First-principles data

hexagonal Cl2HSc (P63/mmc)
functional: DFT-HSE06
computed VBM–CBM gap: 4.15 eV

monoclinic Mo2Se3Te (P21/m)
functional: r2SCAN+rVV10
ΔH_f: -0.63 eV/atom